Sc5GeTe4 [I4/m] (sheared by +1.5% between the [100] and [001] axes) was studied in DFT (PBEsol), where its calculated band gap equals 0.0 eV.
SF6 [Im-3m] (at 6 GPa) was studied in evGW0@r2SCAN, where its calculated band gap equals 13.5 eV.
H2Zn2O3 [P-3m1] was studied in BEEF-vdW, where its calculated band gap equals 1.6 eV.
HfZr2S5Te [P1] (ordered, space group P1, 44% unlike pairs) was studied in HSE06+D3, where its calculated band gap equals 1.4 eV.